First-principles data

Tl2SBr5Cl (space group I4mm)
functional: LAK
remark: doubtful: the cell and its end members may not have kept one structure
excess enthalpy over a mechanical mixture of Fm-3m Tl2SCl6 and Fm-3m Tl2SBr6: 3.105 meV per atom

orthorhombic Tl2SBr3Cl3 (space group No. 42)
functional: HSE06
remark: doubtful: the cell and its end members may not have kept one structure
excess enthalpy over a mechanical mixture of Fm-3m Tl2SCl6 and Fm-3m Tl2SBr6: 2.273 meV per atom